First-principles data

gas-phase reaction SiCl(CH$_3$)(NH$_2$)$_2$ + NH$_3$ → SiCl(NH$_2$)$_3$ + CH$_4$; ωB97M-V//ωB97X-D3(BJ); enthalpy of reaction at 298 K -65.5 kJ/mol; reaction Gibbs energy Δ$_r$G at 100 °C and 1 bar -58.7 kJ/mol; reaction Gibbs energy Δ$_r$G at 200 °C and 1 bar -56.9 kJ/mol; reaction Gibbs energy Δ$_r$G at 300 °C and 1 bar -55.1 kJ/mol; reaction Gibbs energy Δ$_r$G at 400 °C and 1 bar -53.2 kJ/mol
gas-phase protolysis Cu(iPr-amd) + (CH3)2NNH2 → Cu(CH3N(CH3)NH) + HiPr-amd, HiPr-amd: N,N'-diisopropylacetamidine, iPr-amd: N,N'-diisopropylacetamidinate; PW6B95-D3(BJ)//ωB97X-D3(BJ) (remark: the same calculation in ωB97M-V missed its lab check on transition metals' reaction enthalpies); enthalpy of reaction at 298 K 37.2 kJ/mol
homogeneous gas reaction in which NbH$_3$Cl$_2$ and BH$_3$ swap ligands to yield NbH$_4$Cl and BH$_2$Cl; r2SCAN-D4//ωB97X-D3(BJ) (remark: not checked against measurements); enthalpy of reaction at 298 K 115.0 kJ/mol
gas-phase ligand exchange CuI + Al(N(CH3)2)3 → Cu(N(CH3)2) + Al(N(CH3)2)2I; ωB97M-V//ωB97X-D3(BJ) (remark: not checked against measurements); enthalpy of reaction at 298 K 125.8 kJ/mol; reaction Gibbs energy Δ$_r$G at 100 °C and 1 bar 113.2 kJ/mol; reaction Gibbs energy Δ$_r$G at 200 °C and 1 bar 109.7 kJ/mol; reaction Gibbs energy Δ$_r$G at 300 °C and 1 bar 106.2 kJ/mol; reaction Gibbs energy Δ$_r$G at 400 °C and 1 bar 102.8 kJ/mol
vapor-phase SiF$_2$ insertion into a bond of SiH(CH$_3$)$_3$ producing CH$_3$Si(CH$_3$)$_2$SiHF$_2$; ωB97M-V//ωB97X-D3(BJ); enthalpy of reaction at 298 K -105.1 kJ/mol; reaction Gibbs energy Δ$_r$G at 100 °C and 1 bar -46.7 kJ/mol; reaction Gibbs energy Δ$_r$G at 200 °C and 1 bar -30.3 kJ/mol; reaction Gibbs energy Δ$_r$G at 300 °C and 1 bar -13.9 kJ/mol; reaction Gibbs energy Δ$_r$G at 400 °C and 1 bar 2.3 kJ/mol
gas-phase reaction Al(CH3CH(CH3)O)(CH3)2 + SiCl(OSiH3)3 → Al(CH3CH(CH3)O)(CH3)Cl + Si(CH3)(OSiH3)3, second reactant: a molecular model of a chloride; surface modeled: silica; r2SCAN-D4//ωB97X-D3(BJ) (remark: not checked against measurements; the pair has a much lower bound form, so the molecule may stay on the site instead); enthalpy of reaction at 298 K -75.7 kJ/mol
gas-phase silylation Ni(Me-amd)2 + Si2H6 → Ni(Me-amd)(SiH3) + SiH3N(C(CH3)(NCH3))(CH3), Me-amd: N,N'-dimethylacetamidinate; PW6B95-D3(BJ)//ωB97X-D3(BJ) (remark: not checked against measurements); enthalpy of reaction at 298 K 65.9 kJ/mol
ligand swap between SiH$_2$I$_2$ and Si(CH$_3$)$_3$(N(CH$_3$)$_2$) in the gas phase, forming SiH$_2$IN(CH$_3$)$_2$ + SiI(CH$_3$)$_3$; ωB97M-V//ωB97X-D3(BJ) (remark: not checked against measurements); enthalpy of reaction at 298 K -35.6 kJ/mol; reaction Gibbs energy Δ$_r$G at 100 °C and 1 bar -33.8 kJ/mol; reaction Gibbs energy Δ$_r$G at 200 °C and 1 bar -33.5 kJ/mol; reaction Gibbs energy Δ$_r$G at 300 °C and 1 bar -33.2 kJ/mol; reaction Gibbs energy Δ$_r$G at 400 °C and 1 bar -32.8 kJ/mol
gas-phase protolysis WH2Cp2 + HBr → WH2CpBr + CpH; r2SCAN-D4//ωB97X-D3(BJ) (remark: the same calculation in ωB97M-V missed its lab check on transition metals' reaction enthalpies); enthalpy of reaction at 298 K 108.9 kJ/mol
gas-phase reaction Ga(C$_2$H$_5$)$_2$(CH$_3$O) + CH$_3$OH → Ga(C$_2$H$_5$)(CH$_3$O)$_2$ + C$_2$H$_6$; PW6B95-D3(BJ)//ωB97X-D3(BJ); enthalpy of reaction at 298 K -80.7 kJ/mol
gas-phase ligand exchange Co(tmeda)Cl2 + Al(CH3)3 → Co(tmeda)(CH3)Cl + Al(CH3)2Cl, tmeda: tetramethylethylenediamine; PW6B95-D3(BJ)//ωB97X-D3(BJ) (remark: not checked against measurements); enthalpy of reaction at 298 K 31.6 kJ/mol
homogeneous gas reaction in which GeH$_4$ and TiCl$_4$ swap ligands to yield GeH$_3$Cl and TiHCl$_3$; r2SCAN-D4//ωB97X-D3(BJ) (remark: not checked against measurements); enthalpy of reaction at 298 K 121.5 kJ/mol
gas-phase protolysis Ta((CH3)3CN)(N(CH3)2)3 + HI → Ta((CH3)3CN)(N(CH3)2)2I + HN(CH3)2; r2SCAN-D4//ωB97X-D3(BJ) (remark: the same calculation in ωB97M-V missed its lab check on transition metals' reaction enthalpies); enthalpy of reaction at 298 K -89.5 kJ/mol
gas-phase ligand exchange NiCl$_2$ + HN(CH$_3$)$_2$ → Ni(N(CH$_3$)$_2$)Cl + HCl; ωB97M-V//ωB97X-D3(BJ) (remark: this method missed its lab check on transition metals' reaction enthalpies); enthalpy of reaction at 298 K 60.0 kJ/mol; reaction Gibbs energy Δ$_r$G at 100 °C and 1 bar 61.1 kJ/mol; reaction Gibbs energy Δ$_r$G at 200 °C and 1 bar 61.3 kJ/mol; reaction Gibbs energy Δ$_r$G at 300 °C and 1 bar 61.3 kJ/mol; reaction Gibbs energy Δ$_r$G at 400 °C and 1 bar 61.2 kJ/mol
gas-phase reaction Sn(OH)$_2$Cl$_2$ + H$_2$O → Sn(OH)$_3$Cl + HCl; CCSD(T)//ωB97X-D3(BJ); enthalpy of reaction at 298 K 52.6 kJ/mol
gas-phase ligand exchange Sc(acac)3 + AlH3 → ScH(acac)2 + AlH2(acac), acac: acetylacetonate; PW6B95-D3(BJ)//ωB97X-D3(BJ) (remark: not checked against measurements); enthalpy of reaction at 298 K -12.8 kJ/mol